Computed values

formula, symmetry, method, formation energy [eV per atom], experiment
LaZn3Si2, P6/mmm, DFT (PBE), -0.16, -
A15 Mo3Si, -, DFT (PBEsol), -0.38, "formation enthalpy = -0.3244 eV/atom (single crystal, 298 K)"
tetragonal CeRhHg2In3, P-4m2, DFT (PBEsol), -0.35, -
tetragonal Pd3As, I-4, PET-OMat-S (machine-learned potential), -0.36, -